formula  space group  case  method  remark  result  observed
bond scission in MoOCl$_4$* giving MoOCl$_3$* + Cl* on Si-terminated tetragonal MoSi$_2$(112) after adsorption of an additional 16.9 Si atoms nm⁻²  -  slab cell with a surface area of 1.24 nm²  harmonic transition-state theory on optB88-vdW//rev-vdW-DF2  the same calculation in rev-vdW-DF2 missed its lab check on clean surfaces' barriers; the layer has a lower arrangement that the search missed; the saddle has no imaginary mode on a rigid slab; the surface itself rearranges; counts from the reactant's rearranged layer; the saddle is mainly another motion than the bond's breaking; may be too fast, as any rise to the separated fragments isn't counted  log10 of the reaction probability per incident gas molecule at 300 °C 0.0  -
H-covered 2×2 InP(001) surface  -  neutral S atom on P's site, one hydrogen atom per dimer, 1.39 nm² surface cell  rev-vdW-DF2//r2SCAN+rVV10  r2SCAN+rVV10 missed its lab check; includes a rearrangement of the surface  segregation energy from the ninth atomic layer to the top atomic layer (a covered site) (negative if favourable) 0.21 eV; segregation energy from the ninth atomic layer to the top atomic layer (a threefold site next to one anion) (negative if favourable) -0.06 eV  -
elementary step SiF$_2$I$_2$* + * → SiF$_2$I* + I* on C54-TiSi$_2$(111) with Si termination  -  -  optB88-vdW//rev-vdW-DF2  the same calculation in rev-vdW-DF2 missed its lab check  forward barrier E$_a$,fwd, referenced to the adsorbed reactant 0.22 eV; E$_{TS}$ relative to the gas-phase reactant -0.36 eV  -
amorphous Al2O3 with 7.2 OH per nm²  -  reaction O-H* + SiH3Cl → O-SiH3* + HCl, 1.11 nm² cell, gas at 10 Pa  transition-state theory on optB88-vdW//r2SCAN+rVV10  not checked against measurements; one patch of a glass that a learned potential made; other bonds change too; the slab has a lower form  Arrhenius activation energy for desorption of the gaseous product at 250 °C 0.19 eV; log10(k$_{des}$/s⁻¹) of the gaseous product at 250 °C 12.2  -
monoclinic ZrO2  P21/c  C on Zr's site  DFT (r2SCAN)  -  Bader charge of the C atom in charge state 0 2.35 e; Bader charge of the C atom in charge state -1 1.71 e; Bader charge of the C atom in charge state -2 1.22 e  -
amorphous oxide of Ga and Zn in the atomic ratio 5:1  -  Ga atom (bonded to 4 O; 3.94 Å from the defect) at interstitial H (charge +1; as a hydroxyl; nearest metals Ga at 2.5 Å, Ga at 2.5 Å, Zn at 2.6 Å, Zn at 2.9 Å and Ga at 3.1 Å)  HSE06 on r2SCAN geometries  such values missed their lab check; a learned potential made the glass  gallium-71 quadrupolar coupling C_Q 10.7 MHz  -
clean ruthenium (0001) surface  -  reaction Ti(NMe2)4 → C8H23N4Ti* + H* (by C-H scission; Ti(NMe2)4 = tetrakis(dimethylamido)titanium) at a full inhibitor layer of (dimethylamino)trimethylsilane (bound by SiMe3(NMe2) → SiC5H14N* + ½ H2; 1.9 per nm²), in-plane cell area 1.57 nm²  r2SCAN+rVV10  the inhibitors move aside, over an unknown barrier  Bader partial charge on the reacting Ru atom in the transition-state structure 0.07 e; Bader partial charge on the reacting C atom in the transition-state structure 0.24 e; Bader partial charge on the reacting H atom in the transition-state structure -0.07 e  -
rhombohedral PbZrO$_3$  R3c, rhombohedral  -  r2SCAN+rVV10 with PBEsol's Born charges and ε∞  not checked against measurements; the cell is polar, so this may be a frozen ferroelectric's response  low-frequency dielectric constant (at 0 K) 74.9  -
w-AlN  -  germanium substitutional on nitrogen (Ge$_\text{N}$), charge +1, spin 1, about Cs symmetry, nucleus: Al with 3 N at 1.86 to 1.88 Å and 1 Ge at 2.28 Å, 2.28 Å from the atom with the most spin  DD-PBE0 on HSE06 geometries  the isotropic part lacks core polarization  ²⁷Al isotropic hyperfine coupling constant 0.61 MHz; axial part b of the aluminum-27 hyperfine interaction (A∥ = A$_{iso}$ + 2b) 3.15 MHz  -
SiC  P63mc  4H polytype, in tension along [10-11], other stresses relaxed  DFT (r2SCAN)  -  minimum eigenvalue of the acoustic tensor at 17.5% tensile strain 55.0 GPa  -
amorphous SiO2 with 4.1 OH per nm²  -  surface Si atom (bonded to 4 O, and to N of the adsorbate; 1.4 Å below the adsorbate-free surface's top heavy atom) beside intact adsorbed Hf(NEtMe)4, coverage 0.69 per nm²  r2SCAN on r2SCAN+rVV10 geometries  one small patch, and a learned potential made the glass; the surface is metastable, as it has a lower form; at best metastable, as a reacted form is lower  Bader effective charge of silicon in the ground state 3.20 e; Bader charge on Si in the core-hole state, including the charge of the hole 3.25 e  -
reaction Rh(acac)3* → Rh(acac)2* + acac* on Al/Rh-terminated RhAl(110)  -  acac: acetylacetonate  r2SCAN+rVV10//rev-vdW-DF2  the same calculation in rev-vdW-DF2 missed its lab check; DFT didn't follow the whole path  forward barrier E$_a$,fwd, referenced to the adsorbed reactant 0.51 eV; E$_{TS}$ relative to the gas-phase reactant -0.87 eV  -
a-InGaZnO$_4$ (low density, 5.53 g/cc)  -  O atom (bonded to 2 In and 1 Zn; to 3 In and 1 Zn without the defect; 3.00 Å from the defect) at an O vacancy (charge +2; the missing O was bonded to 2 In and 1 Zn; nearest metals Zn at 2.8 Å, In at 2.9 Å, Zn at 3.2 Å, In at 3.3 Å and Ga at 3.6 Å)  DFT (r2SCAN)  not checked against measurements; a learned potential made the glass; without the cell's charged background, about 0.2 eV higher per unit of positive charge; with the core hole its sign may differ  initial-state chemical shift of the O 1s binding energy from its mean in the defect-free film -0.21 eV; ΔE$_B$(O 1s, initial state) with respect to the same site in the defect-free cell 0.15 eV  -
substitutional nitrogen (N_O) with additional hydrogen near the a-Al$_2$O$_3$/a-InGaZnO$_4$ heterointerface  -  d$_{int}$ = 2.5 Å (in a-InGaZnO$_4$, from interface #1)  DFT (r2SCAN)  one site in one model; a nearby site is lower; a lower state of another sort isn't counted; includes a wider rearrangement of the stack; the passivant doesn't stay bonded at the defect; its depth differs with its charge; not checked against measurements  binding energy E$_b$ referenced to an isolated H atom, positive for a bound state, with the defect charge unchanged at +2 3.68 eV  -
δ-ZnCl2(100)  -  reaction Zn(CH3)* + Cl* → Zn vacancy + ZnCl(CH3)(g) at a top Zn atom (originally bonded to 4 Cl), 1.82 nm² cell  HSE06-D3(BJ)//r2SCAN+rVV10  not checked against measurements; a state may be metastable  E$_{des}$(etch product) 1.77 eV  -
the gas-phase reaction Ru(C2H4)(CO)4 → Ru(CO)4 + C2H4  -  -  a collision-limit estimate on ωB97M(2)//PBE0-D3(BJ)  not checked against measurements  upper bound on log10(k∞/s⁻¹) at 200 °C 3.8; upper bound on log10(k∞/s⁻¹) at 300 °C 6.4; upper bound on log10(k∞/s⁻¹) at 400 °C 8.2  -
amorphous phase of In-Ga-Zn-O with 5:1:6 cation stoichiometry  -  30 In atoms, sample 4, generated by quenching, no defect introduced  DFT (r2SCAN)  not checked against measurements; a learned potential made the glass  initial-state In 1s core-electron binding energy (CEBE) relative to the mean of all In atoms, averaged across the 3 with bonds to 4 O 0.38 eV; initial-state In 1s core-electron binding energy (CEBE) relative to the mean of all In atoms, averaged across the 12 with bonds to 5 O 0.02 eV; initial-state In 1s core-electron binding energy (CEBE) relative to the mean of all In atoms, averaged across the 15 with bonds to 6 O -0.09 eV  -
amorphous oxide of In and Zn in the atomic ratio 1:1  -  In atom (bonded to 6 O at 2.06 to 2.34 Å), sample 3, generated by quenching, no defect introduced  r2SCAN with semicore states  such values missed their lab check, which had only other elements; a learned potential made the glass  ¹¹⁵In nuclear quadrupole coupling constant (C_Q) -271 MHz  -
wurtzite GaN  P63mc  Ge migration by the vacancy mechanism, path: the lowest for long-range travel within one plane, on Ga's site, paired with a vacancy of Ga, charge -2  DFT (r2SCAN)  not checked against measurements  diffusion barrier 2.63 eV  -
hydrogenated amorphous carbon (a-C:H) with 36% H (modelled as C96H54)  -  one H2 molecule, at one cell's bottleneck, centred 1.87 Å from the nearest atom of the undisturbed glass, closest contact H to H 1.81 Å  rev-vdW-DF2 on r2SCAN+rVV10 geometries  the same calculation in r2SCAN+rVV10 missed its lab check on average over such films; the glass is a bond-switching model  gas permeation barrier, taken as the maximum insertion energy along the easiest path through the glass with respect to the free gas 0.38 eV; migration energy E$_m$ (deepest site to the peak of the lowest-barrier path across the glass) 0.55 eV  -
CaTiO$_3$ perovskite  -  coherent (001) epilayer on SrVO$_3$ substrate, SG P21/m  HSE06 on r2SCAN+rVV10 geometries  not checked against measurements  computed E$_{gap}$ 3.96 eV  -
tetragonal Hf$_2$Cd  I4/mmm, tetragonal  cell and coordinates from the r²SCAN meta-GGA  HSE06 + Boltzmann transport with a constant mean free path  not checked against measurements  transverse orbital magnetoresistance ratio averaged over three axes for field times mean free path of 100 T nm 2.0 %; transverse orbital magnetoresistance ratio averaged over three axes for field times mean free path of 1000 T nm 71 %; longitudinal orbital MR ratio [ρ(B) − ρ(0)]/ρ(0) at Bℓ = 100 T nm, three-axis mean 1.0 %; longitudinal orbital MR ratio [ρ(B) − ρ(0)]/ρ(0) at Bℓ = 1000 T nm, three-axis mean 17 %  -
amorphous phase of In-Ga-Zn-O with 2:1:3 cation stoichiometry  -  Zn atom (bonded to 4 O; to 5 O without the defect; 2.25 Å from the defect) at interstitial H (charge +1; as a hydroxyl; nearest metals Zn at 2.3 Å, Zn at 2.3 Å, Zn at 2.7 Å, Zn at 2.7 Å and Ga at 2.8 Å)  HSE06 on r2SCAN geometries  such values missed their lab check; a learned potential made the glass  ⁶⁷Zn quadrupole coupling C_Q (eQV_zz/h) 18.1 MHz  -
tetragonal LaCoSi$_3$  I4mm, tetragonal  cell and coordinates from the r²SCAN meta-GGA  HSE06 + Boltzmann transport with a constant mean free path  the same calculation in r2SCAN missed its lab check  ordinary Hall effect (OHE) coefficient in a weak a-axis magnetic field at 295 K (negative for electrons) 0.601 ×10⁻¹⁰ m³/C; low-field ordinary Hall coefficient R$_H$ at 295 K for B ∥ c -0.445 ×10⁻¹⁰ m³/C; 295 K ordinary Hall coeff. (low field, avg. over directions, − for electrons, + for holes) 0.252 ×10⁻¹⁰ m³/C  -
gas-phase ligand exchange Ir(CH2CHCHCH2)Cp + AlH3 → IrH(CH2CHCHCH2) + AlH2Cp  -  -  r2SCAN-D4//ωB97X-D3(BJ)  not checked against measurements  ΔH$_r$(T = 298 K) 143.9 kJ/mol  -
amorphous phase of In-Ga-Zn-O with 2:2:1 cation stoichiometry  -  O atom (bonded to 1 In, 1 Ga and 2 Zn; 3.42 Å from the defect) at interstitial H (charge -1; as a hydroxyl; nearest metals Zn at 2.5 Å, In at 2.6 Å, In at 2.6 Å, Zn at 2.9 Å and Ga at 3.0 Å)  HSE06 on r2SCAN geometries  such values missed their lab check; a learned potential made the glass; metals trap two of the electrons, and in HSE06 such forms are almost never as stable as charge +1; includes a lasting rearrangement of the glass  C_Q(¹⁷O) 1.98 MHz  -
elementary step SiHN(C(CH$_3$)(NCH$_3$))(CH$_3$)* → SiH* + Me-amd* on the (111) surface of rhodium  -  Me-amd: N,N'-dimethylacetamidinate  harmonic transition-state theory on RPBE//rev-vdW-DF2  -  log10 of the forward rate constant in s⁻¹ at 200 °C 11.0; log10 of the forward rate constant in s⁻¹ at 300 °C 11.4; log10 of the forward rate constant in s⁻¹ at 400 °C 11.6; lg(k$_{rev}$/s⁻¹) at 300 °C, site-normalised, unit coverages 8.2  -
Si(100)-p(2×2) (clean, buckled dimers)  -  O atom (bonded to H and O) of intact adsorbed H2O2, surface coverage 0.85 nm⁻²  r2SCAN ΔSCF on r2SCAN+rVV10 geometries  not checked against measurements; at best metastable, as a reacted form is lower  initial-state part of the O 1s shift (relative to O bonded to H and O in gaseous H2O2) 1.48 eV  -
monoclinic HfO$_2$  -  -  optB88-vdW//rev-vdW-DF2  on a k-mesh that can miss the band edges  computed E$_{gap}$ 4.06 eV  band gap = 5.8 eV (monoclinic)
clean tungsten (110) surface  -  reaction HfCp(NMe2)3 → Hf(C5H5)(NMe2)2* + NMe2* (HfCp(NMe2)3 = (cyclopentadienyl)tris(dimethylamido)hafnium) at a full inhibitor layer of (dimethylamino)trimethylsilane (bound by SiMe3(NMe2) → SiC5H14N* + ½ H2; 2.0 per nm²), surface cell area 1.48 nm², p = 10 Pa  transition-state theory on optB88-vdW//r2SCAN+rVV10  not checked against measurements; from a constrained structure, not a true saddle; the inhibitors move aside, over an unknown barrier; with estimated vibrations  log10[k(250 °C)/s⁻¹] for the adsorbed precursor state reacting -18.7  -
dissociation of OsO$_2$Cl$_2$ into OsOCl$_2$ and O in the gas phase  -  -  ωB97M-V//ωB97X-D3(BJ)  not checked against measurements  BDE(0 K) 4.48 eV  -
gas-phase reaction VCl3(NiPr2) → VCl3 + NiPr2  -  -  r2SCAN-D4//PBE0-D3(BJ)  not checked against measurements  bond dissociation enthalpy at 298 K 286.3 kJ/mol  -